First-principles data

B3LYP-D4/C-PCM with no outer waters predicts that [Fe(C2H3O2)3(H2O)3](aq) (octahedral, sextet, ligand bound by 3 carboxyl O; ligand, in any protonation state: acetate) has a length of the shortest bond between Fe and a carboxyl O of the ligand of 1.972 Å, a greatest interatomic distance between iron and a carboxyl oxygen bonded to it of 1.993 Å, a minimum Fe–O(H2O) bond distance of 2.092 Å and a maximum Fe–O(water) bond length of 2.122 Å.